DFT results

formula, symmetry, case, functional, remark, result
Si, -, calcium on a lattice site, DD-RSH-CAM, -, q_max (stable charge states) 1 e
Hf1 O2, Pca2_1, substitutional iridium on the hafnium site, r2SCAN with HSE06 band edges, the carriers may be the host's own; a charge may not be stable, q_max (stable charge states) 3 e
low quartz (SiO2), -, substitutional platinum on the silicon site, DFT-HSE06, a further charge may be stable, q_max (stable charge states) 1 e; lowest stable charge state -4 e
diamond-cubic Ge, Fd-3m, Br on Ge's site, r2SCAN with HSE06 band edges, a charge may not be stable; a further charge may be stable; this method missed its lab check, q_max (stable charge states) 2 e
Y3Al5O12 garnet, -, "substitutional nickel on the aluminum site, on the 16a site with 6 O neighbours at a mean 1.92 Å", DD-RSH-CAM, this method missed its lab check, q_max (stable charge states) 1 e
2H-WSe2, P63/mmc, interstitial Ta, DD-RSH-CAM, a lower state may be missing; a further charge may be stable; this method missed its lab check, q_max (stable charge states) 2 e
orthorhombic PbZrO3, -, "substitutional silver on the lead site, on the 4h site with 8 O neighbours at a mean 2.73 Å", r2SCAN with HSE06 band edges, this method missed its lab check, q_max (stable charge states) 1 e
Al7 B1 N8, Cm, "substitutional hydrogen on the nitrogen site, an ordered alloy, on the 2a site with 1 B + 3 Al neighbours at a mean 1.83 Å", r2SCAN with HSE06 band edges, -, q_max (stable charge states) 2 e
diamond (C), -, zirconium on a lattice site, DFT-HSE06, -, q_max (stable charge states) 1 e; lowest stable charge state -1 e
In1 N1, -, substitutional molybdenum on the indium site, DFT-HSE06, a further charge may be stable; this method missed its lab check, q_max (stable charge states) 3 e; lowest stable charge state 0.00 e
tetragonal BaTiO3, -, "substitutional nitrogen on the oxygen site, on the 2c site with 2 Ti neighbours at a mean 1.99 Å", DFT-HSE06, the perfect host is probably unstable at 0 K; a further charge may be stable; not checked against measurements, q_max (stable charge states) 5 e; lowest stable charge state -1 e
sinoite (Si2ON2), -, nickel in an interstitial position, DFT-HSE06, a lower state may be missing; this method missed its lab check, q_max (stable charge states) 2 e; lowest stable charge state -2 e